Mg3HgZn2S6 in Cm, Au substituting for Mg (site 2 of 3), 1 in 9; r²SCAN; lattice constant a: 14.82 Å; lattice parameter b: 3.917 Å; lattice constant c: 9.493 Å; avg. dopant–NN distance (4 neighbors): 2.546 Å; volumetric strain based on volume per atom: 0.147 %
enargite-type Cu₃SbS₄, Ge replacing Sb (GeSb), sublattice concentration 1/4; r²SCAN; lattice constant a: 7.489 Å; lattice parameter b: 6.503 Å; lattice constant c: 6.234 Å; avg. dopant–NN distance (4 neighbors): 2.261 Å; volumetric strain based on volume per atom: -1.942 %
V₄MoAl in P4/mmm, No. 123, Tl replacing Al (Tl_Al), sublattice concentration 1/4; r²SCAN; lattice constant a: 3.094 Å; lattice constant c: 8.927 Å; avg. dopant–NN distance (14 neighbors): 2.882 Å; volumetric strain based on volume per atom: 2.251 %
W₅MoIr₅Cu in Pm, No. 6; r²SCAN; lattice constant a: 5.556 Å; lattice parameter b: 4.436 Å; lattice constant c: 7.297 Å
Al₄N₃P in P3m1, No. 156, Te replacing P (TeP), sublattice concentration 1/4; r²SCAN; lattice constant a: 3.239 Å; lattice constant c: 11.09 Å; avg. dopant–NN distance (4 neighbors): 2.605 Å; volumetric strain based on volume per atom: 1.239 %
Pd₇SnGe₂ in Fmmm, No. 69, Pt replacing Pd (PtPd) (11-fold site), sublattice concentration 1/21; r²SCAN; lattice constant a: 5.698 Å; lattice parameter b: 5.701 Å; lattice constant c: 19.97 Å; avg. dopant–NN distance (2 neighbors): 2.483 Å; volumetric strain based on volume per atom: 0.082 %
La₂H₂Cl₃I in P3m1, No. 156; HSE06+D3; lattice constant a: 4.076 Å; lattice constant c: 13.89 Å
Ta3Mo2 in I4/mmm; r²SCAN; lattice constant a: 3.229 Å; lattice constant c: 16.21 Å
InAl₂N₃ in Imm2, No. 44; HSE06; lattice constant a: 3.210 Å; lattice parameter b: 9.697 Å; lattice constant c: 4.567 Å; theoretical density: 4.925 g/cm^3; average nearest-neighbor distance ⟨dNN⟩: 1.925 Å; minimum distance between any two atoms: 1.880 Å
Lu2SiO5 in P21/c, Sn substituting for Si, 1 in 4; r²SCAN; lattice constant a: 9.173 Å; lattice parameter b: 6.729 Å; lattice constant c: 6.636 Å; avg. dopant–NN distance (4 neighbors): 1.932 Å; volumetric strain based on volume per atom: 4.034 %
KYRuH₆ in F-43m, No. 216, Sr replacing K (SrK), sublattice concentration 1/8; r²SCAN; lattice constant a: 7.291 Å; avg. dopant–NN distance (12 neighbors): 2.548 Å; volumetric strain based on volume per atom: 0.206 %
La2Au3GaAl4 in P-4m2; r²SCAN; lattice constant a: 4.421 Å; lattice constant c: 10.56 Å